Simulation summary

CoHf6Br15 (Im-3m)
functional: r2SCAN+rVV10
nearest neighbours (Co–Hf): 2.44 Å
nearest neighbours (Hf–Br): 2.66 Å

Ca3FSb2 (Pnma)
functional: r2SCAN+rVV10
nearest neighbours (Ca–F): 2.32 Å
nearest neighbours (Ca–Sb): 3.10 Å

Sr2Pd6Ge3 (strontium palladium germanide) (P-62m)
functional: DFT (r2SCAN)
nearest neighbours (Pd–Ge): 2.47 Å
nearest neighbours (Sr–Pd): 3.11 Å

Ba2SrIn intermetallic (I-4)
functional: DFT (r2SCAN)
nearest neighbours (Sr–In): 3.55 Å
nearest neighbours (Ba–In): 3.58 Å

La3Zr2TaN6 (lanthanum zirconium tantalum nitride) (C2/m)
functional: DFT (r2SCAN)
nearest neighbours (Ta–N): 2.18 Å
nearest neighbours (Zr–N): 2.28 Å
nearest neighbours (La–N): 2.60 Å

Y2ScRh3 intermetallic (Cmmm)
functional: DFT (r2SCAN)
nearest neighbours (Sc–Rh): 2.81 Å
nearest neighbours (Y–Rh): 2.88 Å

BeCl4Ge (Cmcm)
functional: r2SCAN+rVV10
nearest neighbours (Be–Cl): 1.98 Å
nearest neighbours (Ge–Cl): 2.41 Å

Na3CeU2N6 (sodium cerium uranium nitride) (C2/m)
functional: DFT (r2SCAN)
nearest neighbours (U–N): 2.14 Å
nearest neighbours (Ce–N): 2.37 Å
nearest neighbours (Na–N): 2.56 Å

La4FeZn intermetallic (C2/c)
functional: DFT (r2SCAN)
nearest neighbours (La–Fe): 2.89 Å
nearest neighbours (La–Zn): 3.23 Å

CsRbSnCl6 (cesium rubidium tin chloride) (P312)
functional: r2SCAN+rVV10
nearest neighbours (Sn–Cl): 2.45 Å
nearest neighbours (Rb–Cl): 3.23 Å
nearest neighbours (Cs–Cl): 3.44 Å

YPd3 intermetallic (P6_3/mmc)
functional: DFT (r2SCAN)
nearest neighbours (Pd–Pd): 2.83 Å
nearest neighbours (Y–Pd): 2.92 Å

Ba3ClO10P3 (Pca2_1)
functional: DFT (r2SCAN)
nearest neighbours (P–O): 1.50 Å
nearest neighbours (Ba–O): 2.69 Å
nearest neighbours (Ba–Cl): 3.07 Å

K4Tl3Cl8 (potassium thallium chloride) (C2/m)
functional: r2SCAN+rVV10
nearest neighbours (K–Cl): 3.01 Å
nearest neighbours (Tl–Cl): 3.04 Å

TaW2B4 (Immm)
functional: DFT (r2SCAN)
nearest neighbours (B–B): 1.82 Å
nearest neighbours (W–B): 2.31 Å
nearest neighbours (Ta–B): 2.40 Å

ScZr2Pd (I4/mmm)
functional: DFT (r2SCAN)
nearest neighbours (Sc–Pd): 2.84 Å
nearest neighbours (Zr–Pd): 2.91 Å
nearest neighbours (Zr–Zr): 3.10 Å

elpasolite F6FeNaRb2
functional: r2SCAN+U
nearest neighbours (Fe–F): 1.95 Å
nearest neighbours (Na–F): 2.27 Å
nearest neighbours (Rb–F): 2.99 Å

ScZr2Ag intermetallic (Cm)
functional: DFT (r2SCAN)
nearest neighbours (Sc–Ag): 2.84 Å
nearest neighbours (Zr–Ag): 2.95 Å

ordered InI0.75Br0.25 (P2/c)
functional: r2SCAN+rVV10
nearest neighbours (In–Br): 3.01 Å
nearest neighbours (In–I): 3.22 Å

LaNb2Ru2 intermetallic (I4/mmm)
functional: DFT (r2SCAN)
nearest neighbours (Nb–Ru): 2.58 Å
nearest neighbours (La–Ru): 3.40 Å

BaFeO6Po (C2)
functional: r2SCAN+U
nearest neighbours (Fe–O): 1.87 Å
nearest neighbours (Po–O): 2.00 Å
nearest neighbours (Ba–O): 2.70 Å

Sc6Fe2Te (scandium iron telluride) (Immm)
functional: DFT (r2SCAN)
nearest neighbours (Fe–Fe): 2.15 Å
nearest neighbours (Sc–Fe): 2.62 Å
nearest neighbours (Sc–Te): 2.98 Å

RbTlWBr6 (rubidium thallium tungsten bromide) (P-31c)
functional: r2SCAN+U+rVV10
nearest neighbours (W–Br): 2.56 Å
nearest neighbours (Tl–Br): 3.29 Å
nearest neighbours (Rb–Br): 3.37 Å

C20H14F4I2N2O4 (P-1)
functional: r2SCAN+rVV10
nearest neighbours (C–H): 1.08 Å
nearest neighbours (C–O): 1.21 Å
nearest neighbours (C–F): 1.34 Å
nearest neighbours (C–N): 1.34 Å
nearest neighbours (C–C): 1.38 Å
nearest neighbours (C–I): 2.10 Å

Fr2LiLuI6 (Fm-3m)
functional: r2SCAN+rVV10
nearest neighbours (Lu–I): 2.95 Å
nearest neighbours (Li–I): 2.96 Å
nearest neighbours (Fr–I): 4.18 Å

Li2O6PaSb (R-3)
functional: DFT (r2SCAN)
nearest neighbours (Li–O): 1.96 Å
nearest neighbours (Sb–O): 1.99 Å
nearest neighbours (Pa–O): 2.18 Å

CrFeAlB2 (chromium iron aluminum boride) (Amm2)
functional: DFT (r2SCAN)
nearest neighbours (B–B): 1.74 Å
nearest neighbours (Cr–B): 2.14 Å
nearest neighbours (Fe–B): 2.15 Å
nearest neighbours (Al–B): 2.24 Å

YMn4Se8 (yttrium manganese selenide) (R-3m)
functional: DFT (r2SCAN)
nearest neighbours (Mn–Se): 2.54 Å
nearest neighbours (Y–Se): 2.82 Å

AgLaSSe (R-3m)
functional: r2SCAN+rVV10
nearest neighbours (Ag–Se): 2.71 Å
nearest neighbours (La–S): 2.79 Å

CLaPRu2 (Cmcm)
functional: DFT (r2SCAN)
nearest neighbours (Ru–C): 1.87 Å
nearest neighbours (Ru–P): 2.46 Å
nearest neighbours (La–C): 2.73 Å

MgZrTi intermetallic (Cmcm)
functional: DFT (r2SCAN)
nearest neighbours (Ti–Ti): 2.96 Å
nearest neighbours (Mg–Mg): 2.97 Å
nearest neighbours (Zr–Ti): 2.97 Å

ZrCrGe (zirconium chromium germanide) (P-62m)
functional: DFT (r2SCAN)
nearest neighbours (Cr–Ge): 2.52 Å
nearest neighbours (Zr–Ge): 2.79 Å

C16H15N3O2 (Cc)
functional: r2SCAN+rVV10
nearest neighbours (C–H): 1.08 Å
nearest neighbours (N–N): 1.30 Å
nearest neighbours (C–N): 1.36 Å
nearest neighbours (C–O): 1.36 Å
nearest neighbours (C–C): 1.38 Å